Simulation summary

[r²SCAN] AgCu6Pt in P4/mmm, no. 123, neutral Cu vacancy (next to 4 Ag and 8 Cu), 32-atom cell: D(E) averaged from about 0.4 eV below to about 0.4 eV above E_F = 0.280 states/eV per atom
[MS-PBEl] MnNiS4 in C2/m, sheet, 2 layers: IP = 5.73 eV